[harmonic transition-state theory on r²SCAN+rVV10//rev-vdW-DF2] reaction H2* + F* → HF* + H* on Ru(0001) precovered with 5.9 I per nm², supercell area of 1.02 nm² (remark: the same calculation in rev-vdW-DF2 missed its lab check on clean surfaces' barriers; the barrier may be too high, as the path starts above the reactants' lowest state): log₁₀(k1/s⁻¹), forward step, per site with θ = 1 for each adsorbed reactant, T = 200 °C = 1.4, log₁₀(k1/s⁻¹), forward step, per site with θ = 1 for each adsorbed reactant, T = 300 °C = 3.3, log₁₀(k1/s⁻¹), forward step, per site with θ = 1 for each adsorbed reactant, T = 400 °C = 4.6, log10 of the reverse rate constant in s⁻¹ at 300 °C, per site at unit coverages = 6.1
[harmonic transition-state theory on r²SCAN+rVV10//rev-vdW-DF2] MoO2Cl2(ads) → MoO2Cl(ads) + Cl(ads) on Mo(110) at an O precoverage of 10.7 nm⁻², supercell area of 1.12 nm² (remark: the same calculation in rev-vdW-DF2 missed its lab check on clean surfaces' barriers; the layer rearranges into a higher form than its reference, and a lower one may exist; an adsorbed state may be short-lived; it may split as it lands; the layer has a lower arrangement that the search missed; the barrier may be far too high, as the path may not begin at the reactant's lowest pose; no saddle was found on the path; may be too fast, as any rise to the separated fragments isn't counted): log10 k_fwd (s⁻¹) at 200 °C = 1.3, log10 k_fwd (s⁻¹) at 300 °C = 3.4, log10 k_fwd (s⁻¹) at 400 °C = 4.8